First-principles data

With r2SCAN+rVV10 with HSE06 band edges, we obtain for P-3m1 Ta2C(10-10) on I4/mmm Ca4Bi2O(001) (remark: this method failed a lab check: a barrier's change between two metals on one substrate) an electron barrier of 0.875 eV and a hole barrier of 0.0476 eV.
With r2SCAN+rVV10 with HSE06 band edges, we obtain for the yttrium monosilicide (111) [Cmcm]/tellurium dioxide (101) [P4$_1$2$_1$2] interface (remark: this method failed a lab check: a barrier's change between two metals on one substrate) an electron barrier of 1.36 eV and a hole barrier of 2.76 eV.
Calculations on Fm-3m Pt(111) on I4/mmm Bi2O2Se(101), fit 4 with r2SCAN+rVV10 with HSE06 band edges (remark: this method failed a lab check: a barrier's change between two metals on one substrate) yield an electron barrier of 0.0712 eV and a hole barrier of 0.877 eV.
With r2SCAN+rVV10 with HSE06 band edges, we obtain for Pnma NiGe(101) on C2/m As2Te3(100) (remark: this method failed a lab check: a barrier's change between two metals on one substrate) an electron barrier of 0.0204 eV and a hole barrier of 0.645 eV.